* the reactant complex of the gas-phase abstraction Hf(CH3O)4 + Cl → Hf(CH3O)3(HCHO) + HCl, doublet: ωB97M-V//ωB97X-D3(BJ) (remark: not checked against measurements) H − H(separated reactants) at 298 K -86.1 kJ/mol
* clean W(110), ordered monolayer of the phosphonic acid C7H9O3P (R-PO(OH)2 → RPO3H* + ½ H2, R = benzyl), 4.72 × 10¹⁴ molecules/cm², 2 per cell: optB88-vdW on rev-vdW-DF2 geometries (remark: not checked against measurements) average reaction energy per adsorbate (uncoated surface and gas as reference, negative = favourable) -3.26 eV